First-principles data

Crystal  Symmetry  System  Functional  Result
InAlN2  I-42d  compare: mixture  PBEsol against the same mixture  E(compound) − E(competing-phase mixture) in PBEsol 29 meV per atom
Sr3Cr2O5  Immm  -  r2SCAN+U  mean atomic volume 14.4 Å3/atom
Na2TiTeO6  R3  -  HSE06  calculated smallest direct band-gap energy Eg,dir 4.51 eV
KInZr2O6  R-3, rhombohedral  -  r2SCAN+rVV10  mean atomic volume 17.2 Å3/atom
MnCrAsO6  P312, trigonal  -  r2SCAN  max. atomic moment 2.41 μ_B; magnetic polarization J 0.00 T; energy by which FM order is favored over the best competing order -30 meV per magnetic atom
CsKSn2O3  R-3m, rhombohedral  -  PBE  density 4.35 g/cm³; E_coh 3.87 eV/atom
BaMoO3Cl2  P1, triclinic  -  r2SCAN+rVV10  net magnetic moment μ 0.00 Bohr magnetons per atom
NaMoO2  R-3m, rhombohedral  -  r2SCAN  max. atomic moment 0.76 μ_B; magnetic polarization J 0.00 T; absolute value of the spin polarization at EF 0.0 %; energy by which FM order is favored over the best competing order -29 meV per magnetic atom